Task: estimate the r2SCAN+rVV10 result for C4H8Cl2O2Sn (P21/c, no. 14).
Answer: bulk modulus K 13 GPa